DFT results

TiIrPt (No. 194) | DFT (PBEsol) | atomic volume 14.7 Å³/atom
2H-SiC (P63mc), +3% shear strain between [1-100] and [0001] | HSE06+BSE | index of refraction at 589 nm (excitons included) 2.698; vs observed: unstrained SiC (2H, P63mc): refractive index 2.6686 (at 500 nm)
MgLu3Y2 (P4/mmm) | HSE06 hybrid DFT | B_0 41 GPa
Rb2PdO2 (No. 71) | r2SCAN meta-GGA | E_f -1.15 eV atom⁻¹
AgCuMn2O4 (No. 187) | SCAN+rVV10 (remark: not the ground state) | net spin moment 1.00 μB/atom
SrSiP2 (No. 122) | HLE16 | mean high-frequency relative permittivity 7.726 | long-wavelength index of refraction (isotropic average) 2.780
Ta2MoN3 (No. 155), uniaxially strained by +1% along [0001] | DFT (PBEsol) | atomic volume 10.4 Å³/atom
Zr2WAu (No. 225) | PET-OMat-S (machine-learned potential) | atomic volume 19.3 Å³/atom
ScTiAg2 (No. 51) | HSE06 hybrid DFT (remark: doubtful) | atomic volume 19.1 Å³/atom
monoclinic WO3 (No. 14), uniaxially strained by -2% along [100] | r2SCAN meta-GGA | computed minimum direct energy gap 2.296 eV; vs observed: unstrained WO3 (P21/c): smallest direct gap 3.5 eV (direct optical gap, photoelectrochemical)
YTiB4 (No. 191) | HSE12 | computed band gap 0.00 eV
In4GaAl3Sb8 (No. 119) | DFT (PBEsol) | atomic volume 31.7 Å³/atom
BaPdO3 (No. 186) | DFT (PBEsol) (remark: without LO-TO splitting) | maximum zone-center phonon frequency (no LO-TO splitting) 600 cm-1
Bi4Te3O4 (No. 38), keeping the Bi4Se3O4 lattice | SCAN+rVV10 | density of states within about 0.4 eV of the Fermi energy 0.111 states/eV per atom
MgI2 (R-3m) | rev-vdW-DF2 | computed minimum direct energy gap 3.562 eV
YZrIn (No. 107) | r2SCAN meta-GGA | density ρ 6.377 g/cm^3 | average nearest-neighbor distance 3.177 Å | unit cell dimension a 3.455 Å | unit-cell parameter c 12.87 Å | mean bond length between the Y site and its 12 nearest neighbours 3.365 Å
Cu3In2AlO6 (No. 12) | r²SCAN+rVV10 (remark: doubtful: it includes the strain energy of another functional's geometry) | E_f -1.65 eV atom⁻¹
Li2ZrP2 (No. 164) | HSE12s+SOC (remark: without LO-TO splitting) | maximum zone-center phonon frequency (no LO-TO splitting) 430 cm-1
PtCuAl2 (No. 187) | DFT (PBEsol) | intrinsic resistivity at 300 K 13.9 μΩ-cm
BaLi2Te2 (No. 139) | DFT (PBEsol) (remark: doubtful) | electron effective mass 0.37 m₀
CuTeF6 (Fm-3m) | r²SCAN+D3(BJ) | density of states within about 0.2 eV of the Fermi energy 0.176 states/eV per atom
tungstenite (WS2) (No. 194), +4.5% shear, axes [0001] and [1-100] | GFN1-xTB (tight binding) (remark: doubtful: it relaxed to a cell whose proportions differ from the given one's by over 8%) | lowest q = 0 optical phonon frequency ν_opt (minus sign if imaginary) 19.65 cm-1
HfV3P2 (No. 107) | r2SCAN meta-GGA | unit cell dimension a 3.552 Å | unit-cell parameter c 13.27 Å | density ρ 7.802 g/cm^3 | average nearest-neighbor distance 2.501 Å | distance from hafnium to the closest atom in its first coordination shell 2.513 Å | maximum first-shell bond length around hafnium 2.587 Å
ordered SiSe0.5S1.5 (No. 4) | HSE06+D3 | atomic volume 25.0 Å³/atom
Li2AgAuTiS4 (No. 23) | DFT (PBEsol) | mean high-frequency relative permittivity 6.422 | long-wavelength index of refraction (isotropic average) 2.534
MoSi2-type Au2Al (I4/mmm), +1% biaxial strain in the (001) plane, other dimensions held | DFT-LDA (remark: without LO-TO splitting) | maximum zone-center phonon frequency (no LO-TO splitting) 209 cm-1
Au5Cu (No. 123) | TM | density of states within about 0.2 eV of the Fermi energy 0.269 states/eV per atom
HfZrAg10 (I4/mmm) | PET-OMAD-S (machine-learned potential) | E_f -0.01 eV atom⁻¹
VPdNi2Ge2 (P4mm) | SevenNet-0 (machine-learned potential) | E_f -0.36 eV atom⁻¹
MgZnSi2Sb4 (No. 82) | PET-MAD-S 1.6 (machine-learned potential) | lowest q = 0 optical phonon frequency ν_opt (minus sign if imaginary) 57.68 cm-1
Mg2SiO4 (No. 70) | r2SCAN meta-GGA | computed band gap 4.97 eV; vs observed: Mg2SiO4 (forsterite, Pnma): band gap 8.4 eV (single crystal)
Co2TaSi2 (No. 139) | HISS+SOC | density of states within about 0.2 eV of the Fermi energy 0.282 states/eV per atom